DFT results

[r2SCAN] NbVB4 (P6/mmm): average volume per atom = 8 Å^3/atom
[r2SCAN] ZrNb2C3 (Immm, #71): ΔHf = -0.8 eV per atom
[r2SCAN+U] AlV3O9 (C2/c, #15): average volume per atom = 15 Å^3/atom
[r2SCAN] Ho4S3 (R-3m, #166): average volume per atom = 23 Å^3/atom
[r2SCAN] Ca4Al6O12Te (I-43m): κph,a (300 K, r2SCAN BTE) = 2.50 W/m-K, κph(300 K) parallel to b from the Peierls–Boltzmann equation at the r²SCAN level = 2.50 W/m-K, lattice thermal conductivity κL in the c direction at 300 K from the phonon BTE with the r2SCAN functional = 2.50 W/m-K, phonon mean free path at which the normalized cumulative κL reaches 0.5 (BTE with r2SCAN, T = 300 K) = 4.5 nm, τ_4ph⁻¹/τ_tot⁻¹ for heat-carrying modes (r2SCAN-BTE, T = 300 K) = 19.7 %, maximum over directions of the r2SCAN lattice thermal conductivity (LTC) at 300 K = 2.50 W/m-K
[r2SCAN] Th5Pd2 (C2/c, #15): electrical resistivity due to phonon scattering at 300 K in the direction of highest conductivity, calculated with r²SCAN = 138.78 μΩ-cm
[r2SCAN] ScHf5Si4 (Amm2): shear modulus of elasticity = 96 GPa, Young modulus = 234 GPa
[r2SCAN] CuZn3InS5 (C222_1, #20), (101) surface plane: E_vac − E_VBM = 5.4 eV